{"compound": "PtAu15", "space_group": "P-6m2", "system": "neutral Au vacancy (site 1 of 5), 32-atom cell, Pt-rich", "method": "BEEF-vdW", "remark": "doubtful: it includes the strain energy of another functional's geometry", "energy of formation [eV]": 0.01}
{"compound": "FeNi3P2", "space_group": "C2/c", "system": "(110) surface, 13.5 Å film", "method": "HSE12s", "workfunction [eV]": 4.62}
{"compound": "ordered Sn0.25Ge0.375Si0.375", "space_group": "Amm2, #38", "system": "neutral germanium antisite on the tin site, 32-atom host supercell, chemical potentials taken from the elemental phases", "method": "PBEsol", "energy of formation [eV]": -0.22}
{"compound": "La5AgSn2", "space_group": "I4/mmm", "method": "OFR2", "electronic density of states near the Fermi level (within about 0.4 eV) [states/eV per atom]": 1.098}